amorphous In56Al19Zn19Ga6 oxide by r²SCAN+rVV10 (remark: a learned potential made the glass) -> mass density (ρ) 5.946 g/cm³, Young's modulus of elasticity 111 GPa, average number of nearest neighbors per cation 5.05, mean bond length ⟨d⟩ 2.053 Å, formation energy relative to the pure elements -2.03 eV/atom
a-Hf30.5Zr4.2Mg3.4O40.2N21.7 by r²SCAN+rVV10 (remark: a learned potential made the glass) -> mass density (ρ) 9.025 g/cm³, Young's modulus of elasticity 154 GPa, average number of nearest neighbors per cation 5.91, mean bond length ⟨d⟩ 2.122 Å, formation energy relative to the pure elements -2.92 eV/atom
amorphous Hf91Sc9 oxynitride with 50% N by r²SCAN+rVV10 (remark: a learned potential made the glass) -> mass density (ρ) 9.547 g/cm³, Young's modulus of elasticity 161 GPa, average number of nearest neighbors per cation 5.83, mean bond length ⟨d⟩ 2.134 Å, formation energy relative to the pure elements -2.70 eV/atom
a-Y17.3Si14.3Zr5.1O60.1N3.2 by r²SCAN+rVV10 (remark: a learned potential made the glass) -> mass density (ρ) 4.245 g/cm³, Young's modulus of elasticity 97.0 GPa, average number of nearest neighbors per cation 5.50, mean bond length ⟨d⟩ 2.097 Å, formation energy relative to the pure elements -3.39 eV/atom